Calculated properties

r²SCAN predicts that an O atom (bonded to 1 In and 2 Zn; 3.76 Å from the defect) at an O vacancy (charge +2; the missing O was bonded to 2 In, 1 Ga and 1 Zn; nearest metals Zn at 2.0 Å, In at 2.4 Å, Ga at 2.6 Å, In at 2.8 Å and Zn at 3.2 Å) in a-InGaZnO4 obtained at a quenching rate of 3 K ps⁻¹ (remark: not checked against measurements; a learned potential made the glass; without the cell's charged background, about 0.2 eV higher per unit of positive charge; with the core hole its sign may differ) has an initial-state O 1s core-level binding energy shift relative to the O average in the defect-free film of -0.92 eV and an O 1s BE shift (initial state only, same atom, defective minus pristine) of -0.06 eV.